Mn3Ge2O(PO4)6 (space group R-3), (0001) surface, on: anion by r2SCAN+U → adsorption energy of H on an anion -3.28 eV
Th₂CdZnAs₂N₂ (space group Pccm) by r2SCAN+rVV10 → volume 19.4 Å³ per atom
Sc₄Zr₁₅N₂₀ (space group R3̄m) by DFT-r2SCAN → net moment 0.00 μB per atom
NiAuGa4 (space group P4/mmm), (101) surface, slab: large by RPBE (remark: relaxed again to a volume 8% larger than its try's) → adsorption energy of H by RPBE -0.03 eV, adsorption energy of CO by RPBE -0.86 eV, adsorption energy of H less that of CO by RPBE 0.84 eV
BeSnO₃ (space group R3̄c), (101̄4) surface by DFT-r2SCAN → ionization potential 7.61 eV
Ca3SiO (space group Pm-3m) by DFT-r2SCAN → net moment 0.00 μB per atom
Ba₆ZnAl₉ (space group P3m1) by DFT-r2SCAN → shear modulus 22 GPa, Young's modulus 54 GPa
Sc₆Hf₆Ti₄C₁₁ (space group R3̄m) by DFT-r2SCAN → shear modulus 104 GPa, Young's modulus 253 GPa
KCu₃Se₂ (space group P3̄m1) by DFT-r2SCAN → volume 25.4 Å³ per atom
Li2MgZrO4 (space group Imm2), neutral O vacancy by r2SCAN with the RPA's correction → energy of a vacancy of O with the RPA's correction 7.29 eV
Cd₃ZnTe₂Se₂ (space group Pmn2₁), (010) surface by r2SCAN+rVV10 → surface energy 0.37 J/m²
AcVO₄ (space group P2₁/c) by DFT-r2SCAN → energy of formation -3.32 eV per atom
InAl(BO3)2 (space group R-3) by DFT-r2SCAN → volume 9.1 Å³ per atom
Ag₃Al₅S₉ (space group P1), P dopant on a S site by the study of a defect (r2SCAN, against HSE06's band edges, with one trapped carrier's self-interaction removed) → defect's formation energy in mid-gap, under the growth that favours it -0.38 eV
Mn₃Ga₂Al (space group Cmmm), (151) surface by DFT-r2SCAN → work function 4.43 eV
CaBe₅N₄ (space group I4̄) by DFT-r2SCAN → electronic permittivity by r2SCAN 5.00
GaCrMoO₆ (space group P4₂nm) by r2SCAN+U → density 5.60 g/cm³, energy above competing phases 45 meV/atom
Cu₂MgSiTeSe₃ (space group Cm) by DFT-HSE06 → theoretical band gap 1.82 eV
TiFeCo₂ (space group P4/mmm) by DFT-r2SCAN → shear modulus 100 GPa, Young's modulus 252 GPa
Na3Be2ZnP3 (space group Cmcm), start: r²SCAN by G0W0 from r2SCAN → least direct gap by G0W0 from r2SCAN 2.71 eV, excess of the least direct gap over the band gap by G0W0 from r2SCAN 0.15 eV
elpasolite Cs₂NaLuCl₆ by DD-RSH-CAM with spin-orbit coupling → theoretical excess of the least direct gap over the band gap by DD-RSH-CAM 0.00 eV
VO₂ (vanadium(IV) oxide) (space group P1̄) by r2SCAN+U → density 4.02 g/cm³, energy above competing phases 8 meV/atom [experiment: VO2 (P21/c): density 4.65 g/cm³]
LiMgMnIn₁₂Ga₂As₁₆ (space group Fmm2) by r2SCAN+rVV10 → energy of formation -0.35 eV per atom
ordered TiGe₀.₅Si₁.₅ (space group C2), (130) surface by DFT-r2SCAN (remark: on the TiGeSi side of (130), with the saddle 0.61 eV below the gas) → barrier to splitting gaseous H2O in r2SCAN 0.00 eV